## AlCo2Nb (space group P4/mmm, No. 123)
PET-OMat-S (machine-learned potential) results
shear modulus (Hill average): 83.58 GPa
Young's modulus (Hill average): 218.0 GPa
elastic constant C11: 283.5 GPa
elastic constant C12: 130.0 GPa
elastic constant C13: 142.5 GPa
elastic constant C33: 270.9 GPa

## CaF2-type nickel disilicide, (110) face, slab thickness = 7.7 Å
DFT (PBE) results
calculated band gap: 0.0 eV

## ordered Cd0.5Hg0.5Se (space group R3m, No. 160), neutral point defect Se_Hg, 28-site supercell, all Δμ = 0 relative to the elemental phases
WC results
remark: doubtful: it includes the strain energy of another functional's geometry
defect formation energy: 1.8 eV

## InBNSb (space group P3m1, No. 156)
DFT (PBEsol) results
volume: 17 Å³/atom